Computed values

## monoclinic Al4 Mg3 N8 Zn3 [C2, No. 5], +3% [010] uniaxial strain
MACE-MPA-0 (machine-learned potential) results
energy relative to the unstrained cell: 4.911 meV/atom
uniaxial stress, positive in tension: 4.495 GPa

## cristobalite-like germanium diselenide [I-42d, No. 122], -2.4% strain along the [100] axis, no transverse cell relaxation
LDA results
mean electron mass: 0.48 m_e